Simulation summary

Au2AgGa [R-3m] by MACE-MPA-0 (machine-learned potential) => lowest zone-centre optic mode frequency (negative when imaginary) 39.64 cm^-1
aluminum monotelluride [P-3m1] by r2SCAN+D3(BJ) => lowest zone-centre optic mode frequency (negative when imaginary) 50.82 cm^-1
ordered Cd0.5Hg0.25Zn0.25Se [P-4m2] by r2SCAN meta-GGA => lowest zone-centre optic mode frequency (negative when imaginary) 19.60 cm^-1, mean phonon thermal conductivity κph at a temperature of 300 K 1.291 W/(m·K), κph(300 K) perpendicular to the c axis 1.490 W/(m·K), lattice thermal conductivity κL along c at 300 K 0.894 W/(m·K), average lattice thermal conductivity of the isotopically pure crystal at 300 K 1.306 W/(m·K)
ordered CdGe0.5Si0.5As2 [I-4], at a pressure of 1.5 GPa by SG4 => lowest zone-centre optic mode frequency (negative when imaginary) 33.59 cm^-1